Computed values

* Si₃Ge₂C [Cmc2₁, no. 36]: LDA energy of mixing from SiC and SiGe in the P63mc structure 140.2 meV/atom